{"formula": "silver", "sg": "Fm-3m, #225", "case": "Re substituting for Ag at the unstable stacking fault for 1/6[11-2] slip on (111)", "xc": "DFT (r2SCAN)", "Bader charge of Re at the site nearest the fault plane [e]": 0.20, "d_NN(Re), site closest to fault plane [Å]": 2.815, "Q_Bader(Re), far from the fault [e]": 0.19, "Re nearest-neighbour distance far from the fault plane [Å]": 2.879, "relaxation volume far from the fault [Å³]": -1.9}